Simulation summary

Zr-Ti-Ir compound ZrTiIr (space group Imma, No. 74)
functional: r²SCAN
density: 10.48 g/cm³
energy above competing phases: -48 meV/atom
cohesive energy: 6.67 eV/atom
states at Fermi level: 0.72 per eV per atom

lithium platinum germanide LiPtGe (space group Pnma, No. 62)
functional: GGA-PBEsol
density: 9.56 g/cm³
energy above competing phases: 19 meV/atom
states at Fermi level: 0.34 per eV per atom

Nb2MnB2 (space group P4/mbm)
functional: r²SCAN
density: 7.56 g/cm³
energy above competing phases: 46 meV/atom
cohesive energy: 6.31 eV/atom
states at Fermi level: 0.59 per eV per atom

wolframite-type ScTaO$_{4}$
functional: r2SCAN+D4
density: 6.94 g/cm³
energy above competing phases: -73 meV/atom

calcium palladium silicide CaPd$_{4}$Si$_{3}$ (space group P4/mmm, No. 123)
functional: r²SCAN
density: 6.92 g/cm³
energy above competing phases: 23 meV/atom
cohesive energy: 4.80 eV/atom
states at Fermi level: 0.52 per eV per atom

CuSbS (space group Pnma, No. 62)
functional: r²SCAN
density: 5.36 g/cm³
energy above competing phases: 39 meV/atom
cohesive energy: 3.33 eV/atom

thulium niobium oxide TmNbO$_{4}$ (space group C2/c, No. 15)
functional: HSE
density: 7.62 g/cm³
energy above competing phases: -91 meV/atom

La-Pt-In compound La$_{4}$PtIn$_{12}$ (space group Im-3m, No. 229)
functional: r²SCAN
density: 8.01 g/cm³
energy above competing phases: 3 meV/atom
cohesive energy: 3.60 eV/atom
states at Fermi level: 0.24 per eV per atom

Cu2MgSiTe4 (space group I-42m)
functional: r2SCAN+rVV10
density: 5.22 g/cm³
energy above competing phases: 25 meV/atom
cohesive energy: 3.41 eV/atom

copper indium aluminum selenide CuIn$_{4}$AlSe$_{8}$ (space group P-42m, No. 111)
functional: r2SCAN+rVV10
density: 5.22 g/cm³
energy above competing phases: 8 meV/atom
cohesive energy: 3.55 eV/atom

CsTaSBr$_{4}$ (space group C2, No. 5)
functional: r²SCAN
density: 4.54 g/cm³
energy above competing phases: 16 meV/atom
cohesive energy: 3.81 eV/atom

barium germanide BaGe$_{5}$ (space group Imma, No. 74)
functional: r²SCAN
density: 5.81 g/cm³
energy above competing phases: 126 meV/atom
cohesive energy: 3.76 eV/atom
states at Fermi level: 0.23 per eV per atom